PZT 50/50 in Pmm2, no. 25, initialized in orthorhombic Pmm2 by PBEsol (remark: doubtful) => directionally averaged hole effective mass (harmonic mean) 0.516 mₑ
HgPNI2 in Amm2, no. 38, at a pressure of 3 GPa by optB88-vdW => directionally averaged hole effective mass (harmonic mean) 0.798 mₑ
Sr3HfSnO7 in I4mm by PBEsol => directionally averaged hole effective mass (harmonic mean) 1.329 mₑ
Mg6S5Se in P3m1, no. 156 by PBEsol+D3 => directionally averaged hole effective mass (harmonic mean) 0.713 mₑ